Q: What does PBEsol ΔSCF on r2SCAN geometries give for Hf on Si's site next to Mg on Si's site in beta-Si3N4 [P63/m] (charge 0, atom: N with 1 Si at 1.65 Å, 1 Hf at 1.87 Å and 1 Mg at 1.92 Å, 1.9 Å from the defect) (remark: such values missed their lab check)?
A: The N 1s BE shift referenced to the same crystallographic site in the pristine host is -1.96 eV and the N 1s XPS chemical shift vs. the mean of all nitrogen sites in the defect-free crystal is -1.86 eV.

Q: What does r2SCAN ΔSCF give for Ge on Zr's site next to N on O's site in monoclinic ZrO2 [P21/c] (charge +3, on the O site with 3 Zr at 2.05 to 2.16 Å, atom: N with 2 O at 1.40 to 1.45 Å, 1 Ge at 1.89 Å and 1 Zr at 2.50 Å, part of the defect) (remark: such values missed their lab check)?
A: The ΔEB(N 1s) relative to N_O (q = -1) is 6.87 eV, the initial-state N 1s binding-energy shift with respect to the N_O defect with charge -1 is 6.28 eV and the final-state screening term in ΔEB(N 1s) relative to N_O(q = -1) is 0.59 eV.

Q: What does HSE06 ΔSCF give for an N atom (bonded to 4 Ga at 1.91 to 1.96 Å; 3.2 Å from the defect's centre; 1.6 Å into the GaN from the interface at the Ga face (0001) of GaN) at an N vacancy with added O (charge +1; 1.6 Å into the GaN from the interface at the Ga face (0001) of GaN) in a stack of pseudomorphic Al0.25Ga0.75N/GaN(0001) (remark: atoms' shifts narrowly missed their lab check; one small model of the interface; the alloy is an ordered stand-in)?
A: The N 1s CLS vs. the same atom with the defect absent is 0.48 eV.

Q: What does HSE06 ΔSCF on r2SCAN+rVV10 geometries give for an N atom (in C4H12N2Sn; bonded to 2 C and Sn, and to Hf of the surface) of the adsorbed product of the step O-H* + O-Sn(NMe2)3* → (O)2Sn(NMe2)2* + HNMe2 (earlier: Sn(NMe2)4 binds at O-H and loses NMe2 as HNMe2) on hydroxyl-covered monoclinic HfO2(-111) with OH densities of 2.3 nm⁻² (terminal) and 2.3 nm⁻² (bridging) (coverage 0.76 per nm²) (remark: not checked against measurements; the product may have lower forms)?
A: The N 1s core-level shift relative to N bonded to 2 C and Sn in gas-phase Sn(NMe2)4 is 0.34 eV.

Task: estimate the HSE06 ΔSCF on r2SCAN+rVV10 geometries result for an N atom (bonded to 2 C and Hf; one of 2 alike) of intact adsorbed HfCp(NMe2)3 on amorphous InGaZnO4 with 6.9 OH groups/nm² (coverage 0.86 per nm²) (remark: not checked against measurements; one small patch, and a learned potential made the glass; the surface is metastable, as it has a lower form).
Answer: N 1s core-level shift (CLS) vs. N bonded to 2 C and Hf in gas-phase CpHf(NMe2)3, averaged over 3 such atoms -0.25 eV

Q: What does HSE06 ΔSCF on r2SCAN+rVV10 geometries give for an N atom (in a molecule with no bond to the surface; bonded to 2 N; accepting an H bond from O) of intact adsorbed benzotriazole on (101)-oriented α-cristobalite SiO2 with surface concentrations of 2.4 × 10¹⁴ OSi(CH3)3/cm² and 2.4 × 10¹⁴ OH/cm² (coverage 0.61 per nm²) (remark: not checked against measurements; one of several forms of this termination)?
A: The core-level N 1s binding-energy shift (relative to N bonded to 2 N in gaseous benzotriazole) is -0.60 eV.

Task: estimate the r2SCAN ΔSCF on r2SCAN+rVV10 geometries result for an N atom (in H3N2; bonded to 2 H and N, and to Ti of the surface; accepting an H bond from O) of the adsorbed product of the step OH* + N2H4 → NHNH2* + H2O on hydroxylated anatase TiO2(001), with 4.7 terminal OH per nm² (coverage 0.78 per nm²) (remark: not checked against measurements; the real surface's full reconstruction is left out; the product may have lower forms).
Answer: N 1s core-level shift (CLS) from the line of N with bonds to 2 H and to N in gas-phase N2H4 0.33 eV, initial-state contribution to the N 1s core-level shift relative to N bonded to 2 H and N in gas-phase N2H4 2.71 eV and final-state contribution to the N 1s core-level shift relative to N bonded to 2 H and N in gas-phase N2H4 -2.38 eV

Task: estimate the PBEsol ΔSCF on HSE06 geometries result for an N atom (bonded to 3 Si at 1.72 to 1.76 Å; 3.4 Å from the defect's centre; 3.9 Å into the amorphous Si4O5N2 from the interface) at an N dangling bond (backed by two Si) with added F (charge 0; 3.7 Å into the amorphous Si4O5N2 from the interface) in a stack of Si4O5N2 layer on the (001) surface of silicon (remark: atoms' shifts narrowly missed their lab check; one small model of the interface).
Answer: N 1s CLS vs. the same atom with the defect absent 0.25 eV, N 1s core-level shift in the initial-state approximation, with respect to the same atom in the absence of the defect 0.27 eV and final-state contribution to the N 1s core-level shift relative to the same atom without the defect -0.02 eV

Q: What does HSE06 ΔSCF give for an N atom (bonded to 1 Al at 1.89 Å and 3 Ga at 1.93 to 1.98 Å; 3.9 Å from the defect's centre; 1.4 Å into the Al0.25Ga0.75N from the interface at the metal face (0001) of Al0.25Ga0.75N) at interstitial H (charge -1; 2.6 Å into the Al0.25Ga0.75N from the interface at the metal face (0001) of Al0.25Ga0.75N) in a stack of Si3N4 on polar Al0.25Ga0.75N surfaces (remark: atoms' shifts narrowly missed their lab check; one small model of the interface)?
A: The ΔEB(N 1s) with respect to the mean EB inside the Al0.25Ga0.75N without the defect is -0.51 eV.

Q: What does PBEsol ΔSCF on r2SCAN+rVV10 geometries give for an N atom (bonded to 2 C and Zr; one of 3 alike) of intact adsorbed Zr(NMe2)4 on amorphous Al2O3 with 7.2 OH groups/nm² (coverage 0.45 per nm²) (remark: not checked against measurements; one small patch, and a learned potential made the glass; the surface is metastable, as it has a lower form; at best metastable, as a reacted form is lower)?
A: The N 1s core-electron binding energy shift (ΔCEBE) from N attached to 2 C and one Zr in gaseous Zr(N(CH3)2)4 is 0.07 eV.

Task: estimate the r2SCAN ΔSCF on HSE06 geometries result for an N atom (bonded to 1 Si at 1.76 Å and 3 Ga at 1.92 to 2.02 Å; 2.0 Å from the defect's centre; 0.9 Å into the GaN from the interface) at a Ga dangling bond (backed by three N) (charge 0; spin moment 1 μB; 0.6 Å into the GaN from the interface) in a stack of GaN(1-100)–SiO2 interface structure (remark: atoms' shifts narrowly missed their lab check; one small model of the interface; the mean of any spin-split line).
Answer: N 1s CLS vs. the same atom with the defect absent -0.08 eV

Q: What does HSE06 ΔSCF on r2SCAN geometries give for As on N's site next to a vacancy of Ga in wurtzite GaN [P63mc] (charge -3, atom: N with 3 Ga at 1.84 to 1.86 Å, 2.2 Å from the defect) (remark: such values missed their lab check)?
A: The N 1s binding energy shift with respect to the pristine bulk is -2.63 eV.